Relaxed structures from a DFT study of these cases:
- the etch step (*Ge)2(*GeBr)GeBr + Br2(g) → (*Ge)(*GeBr)GeBr2 + *GeBr (Br2 breaking the Ge-Ge back bond) on Ge(100)-(2×1), with one Br on each dimer atom
- the etch step Br2(g) → Br (on a further Ge) + Br (on the site's neighbour Ge and the site's own Ge), with the surface's Ge-Ge (the named bond) parted (the first reaction of Br2 near the Ge-Ge back bond of (*Ge)2(*GeBr)GeBr) on Ge(100)-(2×1), with one Br on each dimer atom

They can include metastable forms, forms that only their symmetry keeps from distorting, and reference structures, such as a clean host or a free molecule. Many lattices were held, and may come from another functional. Learned potentials proposed many of the starting structures, and made any amorphous part.

A slab (10 Br, 56 Ge and 16 H atoms), relaxed in r2SCAN+rVV10 with the first 32 atoms held:
82
Lattice="11.3135 0 0 0 11.3135 0 0 0 27.5" pbc="T T F"
H 3.677 0.849 6.007
H 9.331 0.846 6
H 4.808 1.98 6.007
H 10.467 1.982 6
H 0.846 3.674 6
H 6.505 3.677 6.007
H 1.982 4.811 6
H 7.637 4.808 6.007
H 3.674 6.503 6
H 9.334 6.505 6.007
H 4.811 7.639 6
H 10.465 7.637 6.007
H 0.849 9.334 6.007
H 6.503 9.331 6
H 1.98 10.465 6.007
H 7.639 10.467 6
Ge 2.828 0 6.937
Ge 8.485 0 6.937
Ge 0 2.828 6.937
Ge 5.657 2.828 6.937
Ge 2.828 5.657 6.937
Ge 8.485 5.657 6.937
Ge 0 8.485 6.937
Ge 5.657 8.485 6.937
Ge 1.414 1.414 8.352
Ge 7.071 1.414 8.352
Ge 4.243 4.243 8.352
Ge 9.899 4.243 8.352
Ge 1.414 7.071 8.352
Ge 7.071 7.071 8.352
Ge 4.243 9.899 8.352
Ge 9.899 9.899 8.352
Ge 11.294 0.02 9.762
Ge 2.81 2.848 9.764
Ge 8.503 2.811 9.763
Ge 0.02 5.637 9.762
Ge 5.636 5.678 9.762
Ge 2.846 8.467 9.764
Ge 8.465 8.505 9.764
Ge 5.676 11.294 9.762
Ge 4.244 1.414 11.104
Ge 7.071 4.244 11.102
Ge 9.899 7.069 11.102
Ge 1.411 9.898 11.104
Ge 9.898 1.414 11.25
Ge 1.416 4.244 11.253
Ge 4.242 7.071 11.253
Ge 7.07 9.899 11.252
Ge 2.826 0.001 12.48
Ge 5.659 2.83 12.482
Ge 8.484 5.657 12.482
Ge 11.312 8.484 12.483
Ge 8.485 0.001 12.71
Ge 11.311 2.83 12.708
Ge 2.83 5.656 12.714
Ge 5.657 8.484 12.712
Ge 1.474 1.354 14.026
Ge 7.01 1.476 14.028
Ge 4.312 4.182 14.028
Ge 9.835 4.303 14.028
Ge 7.132 7.004 14.026
Ge 1.35 7.131 14.03
Ge 9.958 9.836 14.028
Ge 4.176 9.959 14.025
Ge 5.132 0.521 15.278
Ge 3.351 2.308 15.276
Ge 7.963 3.349 15.288
Ge 6.182 5.135 15.292
Ge 10.787 6.179 15.285
Ge 9.002 7.962 15.283
Ge 2.304 9.007 15.285
Ge 0.521 10.791 15.284
Br 11.297 0.014 17.461
Br 2.824 2.842 17.458
Br 8.507 2.809 17.462
Br 0.004 5.66 17.47
Br 5.646 5.679 17.463
Br 2.855 8.471 17.457
Br 8.46 8.504 17.458
Br 5.667 11.301 17.456
Br 2.782 5.59 20.11
Br 4.302 7.184 20.729

A slab (10 Br, 56 Ge and 16 H atoms), relaxed in r2SCAN+rVV10 with the first 32 atoms held:
82
Lattice="11.3135 0 0 0 11.3135 0 0 0 27.5" pbc="T T F"
H 3.677 0.849 6.007
H 9.331 0.846 6
H 4.808 1.98 6.007
H 10.467 1.982 6
H 0.846 3.674 6
H 6.505 3.677 6.007
H 1.982 4.811 6
H 7.637 4.808 6.007
H 3.674 6.503 6
H 9.334 6.505 6.007
H 4.811 7.639 6
H 10.465 7.637 6.007
H 0.849 9.334 6.007
H 6.503 9.331 6
H 1.98 10.465 6.007
H 7.639 10.467 6
Ge 2.828 0 6.937
Ge 8.485 0 6.937
Ge 0 2.828 6.937
Ge 5.657 2.828 6.937
Ge 2.828 5.657 6.937
Ge 8.485 5.657 6.937
Ge 0 8.485 6.937
Ge 5.657 8.485 6.937
Ge 1.414 1.414 8.352
Ge 7.071 1.414 8.352
Ge 4.243 4.243 8.352
Ge 9.899 4.243 8.352
Ge 1.414 7.071 8.352
Ge 7.071 7.071 8.352
Ge 4.243 9.899 8.352
Ge 9.899 9.899 8.352
Ge 11.295 0.019 9.762
Ge 2.81 2.847 9.763
Ge 8.506 2.808 9.763
Ge 0.021 5.636 9.761
Ge 5.638 5.676 9.762
Ge 2.848 8.466 9.765
Ge 8.469 8.501 9.764
Ge 5.679 11.291 9.761
Ge 4.245 1.411 11.101
Ge 7.071 4.242 11.102
Ge 9.904 7.069 11.105
Ge 1.415 9.902 11.105
Ge 9.9 1.412 11.254
Ge 1.414 4.24 11.252
Ge 4.243 7.068 11.252
Ge 7.073 9.897 11.251
Ge 2.833 0.001 12.482
Ge 5.662 2.821 12.48
Ge 8.488 5.654 12.481
Ge 0.002 8.484 12.483
Ge 0.003 2.826 12.712
Ge 2.832 5.651 12.711
Ge 5.66 8.481 12.71
Ge 8.488 11.309 12.711
Ge 1.48 1.352 14.029
Ge 7.013 1.47 14.03
Ge 4.315 4.175 14.022
Ge 9.842 4.303 14.029
Ge 7.136 7.002 14.024
Ge 1.356 7.13 14.027
Ge 9.965 9.837 14.031
Ge 4.185 9.96 14.026
Ge 5.138 0.518 15.29
Ge 3.357 2.308 15.283
Ge 7.969 3.345 15.282
Ge 6.187 5.127 15.28
Ge 10.795 6.178 15.289
Ge 9.005 7.961 15.283
Ge 2.309 9.006 15.278
Ge 0.528 10.79 15.286
Br 2.851 8.468 17.447
Br 11.312 0.008 17.466
Br 8.505 2.812 17.46
Br 2.823 2.862 17.458
Br 0.014 5.659 17.473
Br 5.649 5.661 17.451
Br 8.452 8.497 17.456
Br 5.664 11.298 17.472
Br 3.389 6.266 20.455
Br 5.002 7.888 20.48

A slab (10 Br, 56 Ge and 16 H atoms), relaxed in r2SCAN+rVV10 with the first 32 atoms held:
82
Lattice="11.3135 0 0 0 11.3135 0 0 0 30" pbc="T T F"
H 3.677 0.849 6.007
H 9.331 0.846 6
H 4.808 1.98 6.007
H 10.467 1.982 6
H 0.846 3.674 6
H 6.505 3.677 6.007
H 1.982 4.811 6
H 7.637 4.808 6.007
H 3.674 6.503 6
H 9.334 6.505 6.007
H 4.811 7.639 6
H 10.465 7.637 6.007
H 0.849 9.334 6.007
H 6.503 9.331 6
H 1.98 10.465 6.007
H 7.639 10.467 6
Ge 2.828 0 6.937
Ge 8.485 0 6.937
Ge 0 2.828 6.937
Ge 5.657 2.828 6.937
Ge 2.828 5.657 6.937
Ge 8.485 5.657 6.937
Ge 0 8.485 6.937
Ge 5.657 8.485 6.937
Ge 1.414 1.414 8.352
Ge 7.071 1.414 8.352
Ge 4.243 4.243 8.352
Ge 9.899 4.243 8.352
Ge 1.414 7.071 8.352
Ge 7.071 7.071 8.352
Ge 4.243 9.899 8.352
Ge 9.899 9.899 8.352
Ge 11.302 0.009 9.76
Ge 8.506 2.803 9.763
Ge 2.81 2.865 9.756
Ge 0.027 5.64 9.762
Ge 5.63 5.679 9.765
Ge 2.852 8.459 9.775
Ge 8.464 8.503 9.759
Ge 5.668 11.291 9.763
Ge 4.234 1.427 11.092
Ge 7.056 4.234 11.096
Ge 9.908 7.074 11.097
Ge 1.411 9.889 11.116
Ge 9.91 1.404 11.239
Ge 7.036 9.858 11.242
Ge 1.462 4.289 11.257
Ge 4.24 7.059 11.282
Ge 8.486 5.649 12.449
Ge 2.821 0.019 12.47
Ge 5.638 2.832 12.489
Ge 0.019 8.451 12.508
Ge 0.051 2.844 12.642
Ge 8.467 11.268 12.642
Ge 2.861 5.677 12.811
Ge 5.645 8.449 12.762
Ge 7.022 1.425 13.946
Ge 9.886 4.292 13.926
Ge 1.476 1.396 14.007
Ge 9.91 9.81 13.973
Ge 4.152 9.987 14.028
Ge 4.346 4.159 14.125
Ge 7.143 6.919 14.07
Ge 1.396 7.197 14.156
Ge 8.107 3.219 15.167
Ge 10.775 6.159 15.242
Ge 0.375 10.89 15.201
Ge 5.186 0.506 15.265
Ge 3.368 2.248 15.326
Ge 8.992 7.935 15.286
Ge 2.219 9.239 15.346
Ge 6.328 4.941 15.369
Br 4.616 7.289 16.151
Br 2.728 6.089 16.988
Br 8.869 2.644 17.258
Br 10.918 11.249 17.341
Br 11.269 5.442 17.442
Br 5.924 11.294 17.386
Br 2.727 2.493 17.532
Br 8.38 8.297 17.484
Br 2.593 9.494 17.636
Br 6.099 4.773 17.689

A slab (10 Br, 56 Ge and 16 H atoms), relaxed in r2SCAN+rVV10 with the first 32 atoms held:
82
Lattice="11.3135 0 0 0 11.3135 0 0 0 30" pbc="T T F"
H 3.677 0.849 6.007
H 9.331 0.846 6
H 4.808 1.98 6.007
H 10.467 1.982 6
H 0.846 3.674 6
H 6.505 3.677 6.007
H 1.982 4.811 6
H 7.637 4.808 6.007
H 3.674 6.503 6
H 9.334 6.505 6.007
H 4.811 7.639 6
H 10.465 7.637 6.007
H 0.849 9.334 6.007
H 6.503 9.331 6
H 1.98 10.465 6.007
H 7.639 10.467 6
Ge 2.828 0 6.937
Ge 8.485 0 6.937
Ge 0 2.828 6.937
Ge 5.657 2.828 6.937
Ge 2.828 5.657 6.937
Ge 8.485 5.657 6.937
Ge 0 8.485 6.937
Ge 5.657 8.485 6.937
Ge 1.414 1.414 8.352
Ge 7.071 1.414 8.352
Ge 4.243 4.243 8.352
Ge 9.899 4.243 8.352
Ge 1.414 7.071 8.352
Ge 7.071 7.071 8.352
Ge 4.243 9.899 8.352
Ge 9.899 9.899 8.352
Ge 5.66 0.008 9.739
Ge 11.308 0.004 9.773
Ge 8.505 2.812 9.766
Ge 2.805 2.857 9.766
Ge -0.001 5.646 9.791
Ge 5.631 5.672 9.759
Ge 2.848 8.459 9.757
Ge 8.486 8.489 9.762
Ge 4.221 1.407 11.109
Ge 7.017 4.204 11.108
Ge 1.382 9.827 11.116
Ge 9.922 1.433 11.243
Ge 9.904 7.096 11.178
Ge 7.103 9.952 11.169
Ge 1.444 4.27 11.275
Ge 4.226 7.046 11.251
Ge 5.632 2.792 12.522
Ge 8.429 5.601 12.495
Ge 2.796 11.28 12.455
Ge 0.182 8.299 12.603
Ge 5.644 8.574 12.565
Ge 0.027 2.843 12.717
Ge 8.545 11.29 12.67
Ge 2.872 5.634 12.807
Ge 7.294 7.327 13.849
Ge 10.115 9.856 13.906
Ge 1.462 1.309 14.026
Ge 7.039 1.406 13.971
Ge 9.861 4.347 14.026
Ge 4.188 9.942 13.98
Ge 4.242 4.034 14.161
Ge 1.562 6.896 14.493
Ge 9.127 8.128 15.242
Ge 5.199 0.44 15.265
Ge 3.333 2.101 15.33
Ge 8.157 3.155 15.279
Ge 0.563 10.756 15.305
Ge 10.702 6.208 15.4
Ge 2.379 9.034 15.354
Ge 6.048 4.414 15.792
Br 5.83 6.88 15.801
Br 2.658 5.484 16.348
Br 9.03 2.279 17.214
Br 5.85 0.017 17.434
Br 8.399 8.695 17.35
Br 2.63 2.192 17.526
Br 11.297 10.961 17.528
Br 10.636 5.657 17.641
Br 3.065 8.866 17.554
Br 5.713 4.077 18.034

A slab (10 Br, 56 Ge and 16 H atoms), relaxed in r2SCAN+rVV10 with the first 32 atoms held:
82
Lattice="11.3135 0 0 0 11.3135 0 0 0 30" pbc="T T F"
H 3.677 0.849 6.007
H 9.331 0.846 6
H 4.808 1.98 6.007
H 10.467 1.982 6
H 0.846 3.674 6
H 6.505 3.677 6.007
H 1.982 4.811 6
H 7.637 4.808 6.007
H 3.674 6.503 6
H 9.334 6.505 6.007
H 4.811 7.639 6
H 10.465 7.637 6.007
H 0.849 9.334 6.007
H 6.503 9.331 6
H 1.98 10.465 6.007
H 7.639 10.467 6
Ge 2.828 0 6.937
Ge 8.485 0 6.937
Ge 0 2.828 6.937
Ge 5.657 2.828 6.937
Ge 2.828 5.657 6.937
Ge 8.485 5.657 6.937
Ge 0 8.485 6.937
Ge 5.657 8.485 6.937
Ge 1.414 1.414 8.352
Ge 7.071 1.414 8.352
Ge 4.243 4.243 8.352
Ge 9.899 4.243 8.352
Ge 1.414 7.071 8.352
Ge 7.071 7.071 8.352
Ge 4.243 9.899 8.352
Ge 9.899 9.899 8.352
Ge 11.294 0.019 9.762
Ge 8.507 2.806 9.765
Ge 2.807 2.85 9.765
Ge 0.021 5.637 9.762
Ge 5.639 5.674 9.762
Ge 2.851 8.461 9.764
Ge 8.466 8.505 9.764
Ge 5.678 11.293 9.761
Ge 4.244 1.414 11.099
Ge 7.073 4.241 11.104
Ge 9.902 7.07 11.102
Ge 1.413 9.896 11.099
Ge 9.904 1.412 11.257
Ge 1.413 4.244 11.257
Ge 4.247 7.066 11.255
Ge 7.072 9.9 11.253
Ge 5.657 2.826 12.481
Ge 8.492 5.653 12.48
Ge 0.001 8.484 12.482
Ge 2.829 11.31 12.474
Ge 8.487 0 12.713
Ge 0.003 2.828 12.719
Ge 2.83 5.654 12.715
Ge 5.662 8.48 12.71
Ge 1.486 1.35 14.029
Ge 7.016 1.483 14.028
Ge 4.312 4.178 14.03
Ge 9.836 4.302 14.035
Ge 7.144 7.008 14.021
Ge 1.356 7.136 14.031
Ge 9.963 9.836 14.029
Ge 4.177 9.955 14.017
Ge 5.155 0.497 15.275
Ge 3.375 2.29 15.284
Ge 7.959 3.355 15.302
Ge 6.181 5.145 15.273
Ge 10.797 6.177 15.282
Ge 9.014 7.96 15.289
Ge 2.307 9.009 15.292
Ge 0.523 10.793 15.283
Br 11.276 0.033 17.448
Br 5.603 5.742 17.416
Br 5.715 11.179 17.413
Br 2.767 2.827 17.466
Br 8.436 2.822 17.49
Br 0.015 5.621 17.455
Br 2.813 8.477 17.474
Br 8.502 8.474 17.474
Br 5.023 2.783 19.689
Br 6.703 2.793 21.273

A slab (10 Br, 56 Ge and 16 H atoms), relaxed in r2SCAN+rVV10 with the first 32 atoms held:
82
Lattice="11.3135 0 0 0 11.3135 0 0 0 30" pbc="T T F"
H 3.677 0.849 6.007
H 9.331 0.846 6
H 4.808 1.98 6.007
H 10.467 1.982 6
H 0.846 3.674 6
H 6.505 3.677 6.007
H 1.982 4.811 6
H 7.637 4.808 6.007
H 3.674 6.503 6
H 9.334 6.505 6.007
H 4.811 7.639 6
H 10.465 7.637 6.007
H 0.849 9.334 6.007
H 6.503 9.331 6
H 1.98 10.465 6.007
H 7.639 10.467 6
Ge 2.828 0 6.937
Ge 8.485 0 6.937
Ge 0 2.828 6.937
Ge 5.657 2.828 6.937
Ge 2.828 5.657 6.937
Ge 8.485 5.657 6.937
Ge 0 8.485 6.937
Ge 5.657 8.485 6.937
Ge 1.414 1.414 8.352
Ge 7.071 1.414 8.352
Ge 4.243 4.243 8.352
Ge 9.899 4.243 8.352
Ge 1.414 7.071 8.352
Ge 7.071 7.071 8.352
Ge 4.243 9.899 8.352
Ge 9.899 9.899 8.352
Ge 11.293 0.02 9.761
Ge 2.808 2.849 9.764
Ge 8.507 2.806 9.765
Ge 0.021 5.637 9.763
Ge 5.638 5.675 9.762
Ge 2.85 8.462 9.764
Ge 8.466 8.504 9.764
Ge 5.678 11.293 9.762
Ge 4.243 1.413 11.101
Ge 7.071 4.242 11.102
Ge 9.9 7.068 11.104
Ge 1.41 9.896 11.099
Ge 9.903 1.413 11.256
Ge 1.414 4.242 11.256
Ge 4.245 7.067 11.255
Ge 7.072 9.9 11.253
Ge 5.657 2.827 12.48
Ge 8.488 5.652 12.482
Ge 0 8.483 12.482
Ge 2.824 11.311 12.474
Ge 8.487 -0.001 12.713
Ge 0.002 2.828 12.718
Ge 2.829 5.654 12.716
Ge 5.66 8.481 12.709
Ge 1.484 1.351 14.032
Ge 7.015 1.483 14.025
Ge 4.312 4.179 14.031
Ge 9.834 4.3 14.037
Ge 7.141 7.008 14.023
Ge 1.353 7.134 14.031
Ge 9.962 9.835 14.03
Ge 4.172 9.955 14.014
Ge 5.151 0.498 15.268
Ge 3.373 2.294 15.285
Ge 7.959 3.35 15.303
Ge 6.184 5.142 15.278
Ge 10.793 6.176 15.285
Ge 9.011 7.96 15.289
Ge 2.303 9.009 15.289
Ge 0.521 10.794 15.287
Br 5.632 5.729 17.431
Br 5.72 11.175 17.402
Br 11.284 0.033 17.457
Br 2.77 2.843 17.466
Br 8.448 2.812 17.487
Br 0.008 5.628 17.461
Br 2.826 8.471 17.468
Br 8.5 8.485 17.473
Br 5.073 2.734 19.695
Br 6.809 2.555 21.205

A slab (10 Br, 56 Ge and 16 H atoms), relaxed in r2SCAN+rVV10 with the first 32 atoms held:
82
Lattice="11.3135 0 0 0 11.3135 0 0 0 30" pbc="T T F"
H 3.677 0.849 6.007
H 9.331 0.846 6
H 4.808 1.98 6.007
H 10.467 1.982 6
H 0.846 3.674 6
H 6.505 3.677 6.007
H 1.982 4.811 6
H 7.637 4.808 6.007
H 3.674 6.503 6
H 9.334 6.505 6.007
H 4.811 7.639 6
H 10.465 7.637 6.007
H 0.849 9.334 6.007
H 6.503 9.331 6
H 1.98 10.465 6.007
H 7.639 10.467 6
Ge 2.828 0 6.937
Ge 8.485 0 6.937
Ge 0 2.828 6.937
Ge 5.657 2.828 6.937
Ge 2.828 5.657 6.937
Ge 8.485 5.657 6.937
Ge 0 8.485 6.937
Ge 5.657 8.485 6.937
Ge 1.414 1.414 8.352
Ge 7.071 1.414 8.352
Ge 4.243 4.243 8.352
Ge 9.899 4.243 8.352
Ge 1.414 7.071 8.352
Ge 7.071 7.071 8.352
Ge 4.243 9.899 8.352
Ge 9.899 9.899 8.352
Ge 11.294 0.019 9.762
Ge 2.808 2.849 9.764
Ge 8.506 2.807 9.762
Ge 0.019 5.638 9.763
Ge 5.638 5.675 9.763
Ge 2.851 8.463 9.762
Ge 8.463 8.506 9.764
Ge 5.675 11.295 9.764
Ge 4.243 1.417 11.105
Ge 7.071 4.241 11.103
Ge 9.896 7.07 11.104
Ge 1.418 9.9 11.099
Ge 9.899 1.414 11.253
Ge 1.415 4.243 11.254
Ge 4.244 7.07 11.254
Ge 7.069 9.9 11.255
Ge 2.829 0.001 12.482
Ge 5.659 2.829 12.486
Ge 8.482 5.654 12.485
Ge 0.002 8.486 12.475
Ge 8.482 0.003 12.711
Ge 0 2.829 12.712
Ge 2.832 5.655 12.713
Ge 5.655 8.485 12.716
Ge 1.478 1.353 14.028
Ge 7.006 1.476 14.036
Ge 4.308 4.179 14.033
Ge 9.838 4.305 14.032
Ge 7.138 7.011 14.031
Ge 1.354 7.135 14.023
Ge 9.963 9.838 14.019
Ge 4.178 9.964 14.032
Ge 5.134 0.519 15.298
Ge 3.351 2.305 15.288
Ge 7.967 3.348 15.292
Ge 6.185 5.134 15.285
Ge 10.797 6.179 15.283
Ge 9.017 7.962 15.274
Ge 2.3 9.01 15.281
Ge 0.518 10.793 15.283
Br 2.847 8.465 17.448
Br 8.453 8.494 17.443
Br 11.286 0.009 17.459
Br 2.793 2.846 17.458
Br 8.497 2.809 17.47
Br 5.612 5.605 17.486
Br 0.011 5.652 17.464
Br 5.656 11.291 17.475
Br 5.7 7.994 19.751
Br 5.291 9.611 21.333

A slab (10 Br, 56 Ge and 16 H atoms), relaxed in r2SCAN+rVV10 with the first 32 atoms held:
82
Lattice="11.3135 0 0 0 11.3135 0 0 0 27.5" pbc="T T F"
H 3.677 0.849 6.007
H 9.331 0.846 6
H 4.808 1.98 6.007
H 10.467 1.982 6
H 0.846 3.674 6
H 6.505 3.677 6.007
H 1.982 4.811 6
H 7.637 4.808 6.007
H 3.674 6.503 6
H 9.334 6.505 6.007
H 4.811 7.639 6
H 10.465 7.637 6.007
H 0.849 9.334 6.007
H 6.503 9.331 6
H 1.98 10.465 6.007
H 7.639 10.467 6
Ge 2.828 0 6.937
Ge 8.485 0 6.937
Ge 0 2.828 6.937
Ge 5.657 2.828 6.937
Ge 2.828 5.657 6.937
Ge 8.485 5.657 6.937
Ge 0 8.485 6.937
Ge 5.657 8.485 6.937
Ge 1.414 1.414 8.352
Ge 7.071 1.414 8.352
Ge 4.243 4.243 8.352
Ge 9.899 4.243 8.352
Ge 1.414 7.071 8.352
Ge 7.071 7.071 8.352
Ge 4.243 9.899 8.352
Ge 9.899 9.899 8.352
Ge 2.841 2.827 9.739
Ge 11.285 5.657 9.735
Ge 11.293 0.027 9.761
Ge 8.498 2.813 9.77
Ge 5.647 5.676 9.773
Ge 2.875 8.451 9.756
Ge 8.455 8.509 9.764
Ge 5.674 11.3 9.815
Ge 1.364 4.201 11.106
Ge 7.1 4.272 11.137
Ge 9.877 7.089 11.122
Ge 1.453 9.912 11.057
Ge 4.273 1.482 11.187
Ge 9.878 1.408 11.255
Ge 4.254 7.053 11.274
Ge 7.057 9.839 11.306
Ge 0.015 8.536 12.42
Ge 2.677 5.638 12.537
Ge 2.87 11.284 12.474
Ge 0.073 2.793 12.643
Ge 5.69 2.954 12.619
Ge 8.528 5.636 12.555
Ge 8.449 0.006 12.719
Ge 5.699 8.366 12.837
Ge 1.359 7.175 13.934
Ge 1.461 1.274 14.001
Ge 3.983 4.199 14
Ge 10.041 4.325 13.982
Ge 9.984 9.853 13.967
Ge 4.252 9.971 14.038
Ge 7.03 1.509 14.095
Ge 7.194 6.842 14.248
Ge 2.361 9.004 15.213
Ge 3.255 2.249 15.31
Ge 8.424 3.114 15.294
Ge 10.895 6.247 15.315
Ge 9.058 8.031 15.275
Ge 0.541 10.711 15.303
Ge 5.129 0.559 15.354
Br 4.153 6.057 15.499
Ge 7.139 5.01 16.15
Br 9.416 2.07 17.087
Br 8.226 9.246 17.07
Br 2.359 2.594 17.404
Br 5.619 3.718 17.391
Br 0.5 5.701 17.356
Br 3.004 8.529 17.393
Br 5.48 0.086 17.585
Br 0.229 10.831 17.592
Br 8.304 5.86 17.96
